First-principles data

HSEsol predicts that the (11$\bar{2}$0) surface of intermetallic Au$_2$In$_2$SnBi (R3m) (4.6 Å film) (remark: doubtful: it includes the strain energy of another functional's geometry) has a surface energy σ of 0.6 J m-2.
r2SCAN meta-GGA gives a neutral Al vacancy (site 1 of 3) in LaY2Al9 (C2/m) (36-atom cell) a N(E) within ~0.4 eV of E$_F$ of 0.473 states/eV per atom.
GGA-PBEsol predicts that a neutral Pt vacancy (Vac$_{\mathrm{Pt}}$) (site 3 of 4) in intermetallic V$_2$Pt$_9$Zn (P4/mmm) (48-atom cell, from the pure elements) has a formation enthalpy of 1.9 eV.
r2SCAN+D3(BJ) predicts that phi-AgIn2 (I4/mcm) has a N(E) within ~0.4 eV of E$_F$ of 0.370 states/eV per atom.
WC gives the (10$\bar{1}$0) surface of intermetallic Mg$_2$Sc$_3$Pd$_4$ (P$\bar{3}$m1) (7.9 Å film) a N(E) within ~0.2 eV of E$_F$ of 0.821 states/eV per atom.
DFT-LDA gives a neutral Y vacancy (V$_{\mathrm{Y}}$) (next to 2 Cu and 5 Pd) in intermetallic Y$_4$Pd$_3$Cu (Pmm2) (32-atom cell, from the pure elements) (remark: doubtful: it includes the strain energy of another functional's geometry) a formation enthalpy of 3.8 eV.
GGA-PBEsol predicts that the neutral Ga self-interstitial (Ga$_{\mathrm{i}}$) in zirconium gallium selenide (ZrGaSe) (P4/nmm) (24-atom cell, from the pure elements) has a formation enthalpy of 0.8 eV.
PBEsol+SOC predicts that iridium cobalt germanide (IrCoGe$_2$) (P4/mmm) has a net spin moment of 0.1 μB/atom.
vdW-DF-cx gives C3 Si4 Sn3 (Cm) (remark: doubtful: it includes the strain energy of another functional's geometry) a heat of formation of 0.3 eV/atom.
r2SCAN meta-GGA gives the (100) surface of intermetallic CaPdBi (Pnma) (11.1 Å film) (remark: doubtful: the cells may differ in a second way, such as a distortion that only some of them made, so their differences needn't come from the stated change) an electron work function of 3.9 eV.
mBEEF predicts that Cu-site In (In$_{\mathrm{Cu}}$) (site 2 of 3) in gamma-CuMoO$_4$ (1 in 6) (remark: doubtful: it includes the strain energy of another functional's geometry) has a substitutional energy of -1.8 eV.
PET-OMAD-S (machine-learned potential) predicts that intermetallic RuPt$_2$Au (R$\bar{3}$m) (remark: without LO-TO splitting) has a highest phonon wavenumber at q = 0 (without LO–TO splitting) of 213 cm-1.
GGA-PBEsol predicts that neutral Cu at an interstitial site (Cu$_{\mathrm{i}}$) in ruthenium gallium fluoride (RuGaF$_6$) (R$\bar{3}$) (32-atom cell, from the pure elements) has a formation enthalpy of 2.2 eV.
DFT-LDA gives the (11-20) surface of CdBiSb (P3m1) (8.5 Å film) (remark: doubtful: it includes the strain energy of another functional's geometry) a surface energy σ of 0.5 J m-2.
EV93 gives a (001) film of La2Ni3Si2 (about 12 Å thick (on the ordered crystal's own axes)) an electron work function of 3.2 eV.
r2SCAN meta-GGA predicts that CsTl2NbTeSe3 (Cm) has a direction-averaged hole mass m$_h$ (harmonic mean) of 0.500 m_e and a ΔH$_{mix}$ relative to CsTl$_2$NbTe$_4$ (I$\bar{4}$2m) and CsTl$_2$NbSe$_4$ (I$\bar{4}$2m) of -4.648 meV/atom.
HSE06 hybrid DFT predicts that the (010) surface of Ti2V3Si4 (P21/c) (6.4 Å film) has a calculated VBM–CBM gap of 0.0 eV.
DFT-LDA predicts that the (100) surface of cesium cadmium arsenide (CsCdAs) (P4/nmm) (13.8 Å film) (remark: doubtful: it includes the strain energy of another functional's geometry) has a surface energy σ of 0.4 J m-2.
r2SCAN meta-GGA predicts that neutral Sc on the vanadium site (Sc$_{\mathrm{V}}$) in barium scandium vanadium oxide (BaScV$_2$O$_8$) (P$\bar{3}$m1) (36-atom cell) (remark: doubtful) has a N(E) within ~0.4 eV of E$_F$ of 0.467 states/eV per atom, a near-E$_F$ spin polarization of -60.33 %, a total magnetic moment per cell of 5 Bohr magnetons and a maximum spin magnetic moment on a single atom of 1.227 Bohr magnetons.
HSE06 hybrid DFT gives the (10-10) surface of CaPd4Ga2Al (R-3m) (5.0 Å film) an electron work function of 3.9 eV.
HSE06 hybrid DFT gives the (11$\bar{2}$0) surface of intermetallic SrMgPd$_2$ (R$\bar{3}$m) (4.5 Å film) a N(E) within ~0.2 eV of E$_F$ of 0.410 states/eV per atom.
r2SCAN meta-GGA gives intermetallic BaAuZnIn (R3m) a heat of formation of -0.5 eV/atom.
r2SCAN meta-GGA predicts that intermetallic Mg$_4$CuIn (C2/c) has a N(E) within ~0.4 eV of E$_F$ of 0.353 states/eV per atom.
MS1 predicts that an isolated sheet of tungsten molybdenum oxide (WMo$_2$O$_8$) (P$\bar{3}$m1) (1 layer) has an electron work function of 5.8 eV.
HSE06 hybrid DFT predicts that the (100) surface of Cs2IrClBr5 (I4mm) (7.4 Å film) has a calculated VBM–CBM gap of 1.2 eV.
HISS predicts that Te-site As (As$_{\mathrm{Te}}$) (site 1 of 2) in S3 Sn2 Te1 (P1) (1 in 4) has a N(E) within ~0.4 eV of E$_F$ of 0.079 states/eV per atom.
optB88-vdW predicts that neutral Zr on the W site (Zr$_{\mathrm{W}}$) in hafnium zirconium tungsten carbide (HfZrW$_2$C$_4$) (C2/m) (32-atom cell) has a N(E) within ~0.4 eV of E$_F$ of 0.302 states/eV per atom.
GGA-PBEsol gives intermetallic Y$_2$Cu$_3$Al$_2$ (C2/m) a compression modulus of 90 GPa.
PBEsol+SOC gives intermetallic Y$_6$FeSn$_2$ (P$\bar{6}$2m) a N(E) within ~0.2 eV of E$_F$ of 0.835 states/eV per atom, a maximum spin magnetic moment on a single atom of 1.413 Bohr magnetons and a largest absolute orbital contribution to an atom's magnetic moment of 0.037 Bohr magnetons.
GW (G0W0@r2SCAN) predicts that strontium calcium germanide (SrCaGe) (P4/nmm) has a calculated VBM–CBM gap of 1.0 eV.
GGA-PBEsol gives a neutral Ag vacancy (V$_{\mathrm{Ag}}$) in strontium silver germanide (Sr$_2$AgGe$_2$) (C2/m) (30-atom cell, from the pure elements) a formation enthalpy of 1.0 eV.
TASK predicts that Ga2Al2NP3 (Cm) has a calculated minimum direct energy gap of 1.425 eV.